First-principles data

| formula | space group | case | theory | remark | result |
|---|---|---|---|---|---|
| orthorhombic TlSr<sub>2</sub>BiO<sub>5</sub> | Immm | - | GW (G0W0 from r²SCAN) | - | theoretical bandgap energy 3.3 eV |
| monoclinic Mg<sub>3</sub>HfSe<sub>2</sub>Br<sub>6</sub> | P2<sub>1</sub>/c | - | DFT (r2SCAN) | - | hole effective mass m<sub>h</sub>* harmonically averaged over directions 1.347 mₑ |
| ZrSnO4 | Pmm2 | - | rigid-ion Morse (force field) | - | V/N 12 Å³/atom |
| Ru4Rh2NiAl7 | C2/m | at 6 GPa | DFT (r2SCAN) | - | DOS near E<sub>F</sub> (about ±0.4 eV) 0.274 states/eV per atom |
| tetragonal Ca<sub>4</sub>AsSe<sub>2</sub>Cl | I4/mmm | - | DFT (PBEsol) | doubtful | hole effective mass m<sub>h</sub>* harmonically averaged over directions 0.509 mₑ |
| K2AgAsSeS3 | Cm | - | MACE-MPA-0 (machine-learned potential) | - | V/N 29 Å³/atom |
| orthorhombic RbH<sub>2</sub>I | Pmmn | - | rev-vdW-DF2 | - | heat of formation -0.9 eV per atom |
| tetragonal ordered TiMnCoGa<sub>0.5</sub>Al<sub>0.5</sub> | P-4m2 | - | BLYP | - | magnetization M 0.2 μB/atom |